Simulation summary

| compound | symmetry | theory | remark | enthalpy of mixing ΔH_mix from the I4/mmm end members ZrNbSn and ZrNbGe [meV per atom] |
|---|---|---|---|---|
| orthorhombic ordered ZrNbSn₀.₅Ge₀.₅ | Cmcm, no. 63 | PET-OMat-S (machine-learned potential) | doubtful: the cell and its end members may not have kept one structure | 32.22 |